Calculated properties

1. Ca2Ga3Al4Ge (space group P-4m2, no. 115): r2SCAN meta-GGA Ge quadrupolar coupling magnitude 37.2 MHz, frequency of the uppermost Ge NQR line 6.21 MHz
2. LaFeGe3 (space group I4mm, no. 107): r2SCAN meta-GGA C11 162 GPa, C12 41.8 GPa, C13 52.0 GPa, C33 147 GPa, C44 45.9 GPa, C66 59.7 GPa
3. Ca3Ag8In (space group R3m, no. 160): r2SCAN meta-GGA intensity reflection coefficient at 450 nm 60 %, intensity reflection coefficient at 550 nm 70 %, intensity reflection coefficient at 633 nm 75 %, intensity reflection coefficient at 650 nm 76 %
4. Ba2PrWO6 (space group C2/m, no. 12): r²SCAN+U shifted to the HSE06 gap n∞ 2.19, clamped-ion dielectric permittivity ε(∞) 4.82, refractive index n (λ = 589 nm) 2.33, long-wavelength Δn 0.043, 589 nm birefringence 0.144, lowest photon energy with direct absorption coefficient α_dir ≥ 1 μm⁻¹ 2.46 eV
5. Mg2Ga2Al (space group P4/mbm, no. 127): r2SCAN meta-GGA (ρλ)_max (worst transport axis) 10.8 ×10⁻¹⁶ Ω m²
6. LiTc2Br8 (space group P1): r²SCAN+rVV10 hole mass 2° off the a-axis 5.9 m0, hole effective mass mh* at 8° from the b* axis 38 m0
7. NaTa2Te4 (space group C2/m, no. 12): r²SCAN+rVV10 absorptive part of the interband relative permittivity at 3 eV 9.2, absorptive part of the interband relative permittivity at 5 eV 12
8. CaFeCoC2 (space group I-4m2, no. 119): r2SCAN meta-GGA net spin moment 0.0 μB per atom
9. LaRh3P (space group I4mm, no. 107): r2SCAN meta-GGA (remark: metallic, and in good metals electrons carry most of the heat) K/μ 3.38, longitudinal sound velocity vL 4.99 km s⁻¹, speed of sound (transverse waves) 2.30 km s⁻¹, Debye-averaged speed of sound 2.59 km s⁻¹, T_Debye 298 K, glass limit of κ_lat 0.80 W/m-K
10. Cs2SeS4 (space group C2/m, no. 12): HSE06 hybrid DFT computed Eg (direct) 2.32 eV, computed electronic band gap Eg with SOC included 2.18 eV
11. Hf3Pd (space group Cmcm, no. 63): r2SCAN meta-GGA Hf–Pd nearest-neighbor distance 2.71 Å
12. C8H32Mg2N2O24 (space group P-1): HSE06 hybrid DFT computed band gap 4.3 eV
13. Ba2ZnF6 (space group I4/mmm, no. 139): r2SCAN meta-GGA valence-band separation Ev1 − Ev2 0.19 eV
14. Ba5Ag2Au (space group C2/c, no. 15): r2SCAN meta-GGA 5d-projected local density of states at the Fermi level per eV per barium atom 1.02, 4d-projected local density of states at the Fermi level per eV per silver atom 0.022, 5d-projected local density of states at the Fermi level per eV per gold atom 0.033
15. Rb2Np3ZrO12 (space group R-3m, no. 166): r²SCAN shifted to the HSE06 gap lowest photon energy with direct absorption coefficient α_dir ≥ 1 μm⁻¹ 4.21 eV, computed absorption onset energy minus bandgap 0.73 eV, lowest photon energy with direct absorption coefficient α_dir ≥ 10 μm⁻¹ 4.48 eV, α at 589 nm (direct transitions only) 0.00 per μm, ideal solar cell efficiency for a 0.5 μm thick absorber with direct absorption only 0.1 %
16. ZrPd6Cu5 (space group Cmmm, no. 65): r2SCAN meta-GGA absorptive part of the interband relative permittivity at 3 eV 14, absorptive part of the interband relative permittivity at 5 eV 6.8
17. UPd2Si2 (space group I4/mmm, no. 139): r2SCAN meta-GGA net spin moment 0.0 μB per atom
18. Ca2MnSi2 (space group C2/m, no. 12): r2SCAN meta-GGA 3d orbital population per Mn atom (occupied states) 5.6, Mn 3d-band center vs. EF (occupied states) -3.46 eV, 3p orbital population per Si atom (occupied states) 3.8, Si 3p-band center vs. EF (occupied states) -2.58 eV
19. MoAl5 (space group P321, no. 150): r2SCAN meta-GGA bulk modulus B 133 GPa
20. C6H4N6 (space group P21/c, no. 14): r²SCAN+rVV10 electron effective mass 5.70 m0
21. Zr6SnSb2 (space group P-62m, no. 189): r2SCAN meta-GGA intraband plasma frequency 1.61 eV, Fermi-surface rms average of vF 2.95 ×10⁵ m/s, electrical resistivity times electron MFP 58.9 ×10⁻¹⁶ Ω m², min. plasma freq. 1.59 eV, maximum plasma frequency 1.65 eV, electrical resistivity times electron mean free path (ρ·λ) for transport along the best axis 56.7 ×10⁻¹⁶ Ω m²
22. RbCuAuBr6 (space group P1, no. 1): r²SCAN+rVV10 shifted to the HSE06 gap n∞ 2.21, clamped-ion dielectric permittivity ε(∞) 4.90, refractive index n (λ = 589 nm) 2.86, long-wavelength Δn 0.722, 589 nm birefringence 1.672, lowest photon energy with direct absorption coefficient α_dir ≥ 1 μm⁻¹ 2.04 eV
23. LaYMn2Si2C (space group Cm, no. 8): r2SCAN meta-GGA formation energy per atom -0.6 eV per atom
24. Y3Pd3Ga8 (space group C2/m): r2SCAN meta-GGA density of states at the Fermi level 0.32 per eV per atom
25. NbPd8 (space group I4/mmm, no. 139): r2SCAN meta-GGA real part ε1 of the complex permittivity for 633 nm light -4.8, ε″(633 nm) 32
26. ordered TiSe0.5S1.5 (space group R-3m, no. 166): r²SCAN+rVV10 Ti–S nearest-neighbor distance 2.42 Å, Ti–Se nearest-neighbor distance 2.54 Å
27. Gd3UO4Cl4 (space group Pmm2, no. 25): r²SCAN+U largest magnetic moment from the spin density integrated over an atomic sphere 6.85 μB
28. Ca3PtZn8 (space group R-3m, no. 166): r2SCAN meta-GGA (remark: metallic, and in good metals electrons carry most of the heat) K/μ 1.94, longitudinal sound velocity vL 4.37 km s⁻¹, speed of sound (transverse waves) 2.42 km s⁻¹, Debye-averaged speed of sound 2.70 km s⁻¹, T_Debye 306 K, glass limit of κ_lat 0.75 W/m-K
29. Na5TaO5 (space group C2/c, no. 15): r2SCAN meta-GGA bandgap (r2SCAN, SOC not included) 3.08 eV
30. RbInO (space group C2/m, no. 12): r²SCAN+rVV10 shifted to the HSE06 gap n∞ 2.30, clamped-ion dielectric permittivity ε(∞) 5.30, refractive index n (λ = 589 nm) 2.81, long-wavelength Δn 0.266, 589 nm birefringence 0.553, lowest photon energy with direct absorption coefficient α_dir ≥ 1 μm⁻¹ 1.78 eV
31. ScHf3Ni2 (space group Pmc21, no. 26): r2SCAN meta-GGA absorptive part of the interband relative permittivity at 0.5 eV 35, absorptive part of the interband relative permittivity at 0.75 eV 36, absorptive part of the interband relative permittivity at 1 eV 36, absorptive part of the interband relative permittivity at 1.25 eV 32, absorptive part of the interband relative permittivity at 1.5 eV 28, absorptive part of the interband relative permittivity at 2 eV 18
32. CuN4O10 (space group P21/m, no. 11): r²SCAN+rVV10 C11 38.6 GPa, C12 20.3 GPa, C13 12.3 GPa, C22 80.0 GPa, C23 16.7 GPa, C33 38.0 GPa